Computed values

Task: estimate the DFT-PBEsol result for Ag2CuNi [P4/mmm] (at p = 16 GPa).
Answer: average DOS within approximately ±0.2 eV of the Fermi level 0.507 states/eV per atom